compound & space group & case & functional & result \\
\hline
cubic PtSiTi & F$\bar{4}$3m, #216 & +3% biaxial strain in (110), no Poisson relaxation & PBEsol & ΔE vs. the undeformed cell 34.70 meV atom⁻¹; mean in-plane normal stress in the tension-positive convention 10.77 GPa \\
3R-molybdenum(IV) selenide & - & uniaxial [11$\bar{2}$0] strain of +1.5%, laterally clamped & rev-vdW-DF2 & ΔE vs. the undeformed cell 2.253 meV atom⁻¹; uniaxial stress (tension positive) 2.488 GPa \\